Simulation summary

[optB86b-vdW] Pb2Se3 (C2/m): cell volume per atom = 29 Å³ per atom
[HSE06] LiPbP3O9 (P-1, triclinic): calculated bandgap energy = 6.1 eV
[r²SCAN] anhydrous magnesium sulfate (Cmcm, orthorhombic), (1 1 2) slab: ionization potential (IP) = 8.3 eV
[r2SCAN+rVV10 with independent particles and HSE06's gap] BaAg2SiS4 (I222), gap: HSE06, wavelength: 589, thickness: 500: spread in the absorption edge across light polarizations = 0.18 eV, absorption coefficient at 589 nm = 0.00 per μm, theoretical maximum solar cell efficiency for a film 500 nm thick = 3.2 %, independent-particle electronic dielectric constant = 5.67
[r²SCAN] monazite-type calcium selenate (P21/c, monoclinic): K0 = 70 GPa
[r2SCANh] Sr3Ge2O7 (P21/c): cell volume per atom = 16 Å³ per atom
[r2SCAN+rVV10] hafnium diarsenide (Pnma, orthorhombic): magnetization M = 0.0 μB per atom
[HSE06] silver disilicate (P2/c, monoclinic): magnetization M = 0.0 μB per atom